Calculated properties

crystal  symmetry  system  functional  result
yttrium aluminum selenide Y2Al2Se  R-3m, No. 166  -  BLYP  density of states within about 0.2 eV of the Fermi level 0.343 states/eV per atom
In4N3P  Pm, No. 6  -  r2SCAN  density 6.196 g/cm³; mean distance to the nearest neighbour 2.211 Å; lattice constant a 6.016 Å; lattice constant b 3.685 Å; lattice constant c 6.436 Å; β of the conventional cell 90.49 °
Fe-Ga compound Fe5Ga  C2/m, No. 12  under uniaxial strain of +2.4% in the [010] direction  r2SCAN  net magnetic moment 2.11 μB/atom
Ti3C2  R-3c  -  PBEsol  formation energy -0.75 eV/atom
BaHfAs2O8  C2/m, No. 12  -  GW (G0W0 from HSE06)  theoretical smallest direct gap 7.291 eV
magnesium cadmium telluride MgCdTe2  Cm, No. 8  -  PBEsol+D3(BJ)  volume 32.3 Å³/atom
lanthanum aluminum sulfide La3AlS6  P3m1, No. 156  -  r2SCAN+SOC  hole mass (harmonic mean over directions) 0.567 m_e
chalcopyrite ZnSnN2  I-42d  -  PBEsol  formation energy -0.07 eV/atom